Simulation summary

Formula  Space group  Case  Method  Remark  Midgap formation energy [eV]  Most stable charge state with the Fermi level at midgap [e]
Zn4SeS3  P-43m, no. 215  interstitial Mg, ordered alloy, chemical potentials referenced to the elemental phases  rev-vdW-DF2 with HSE06 band edges  a lower state may be missing; not checked against measurements  0.63  2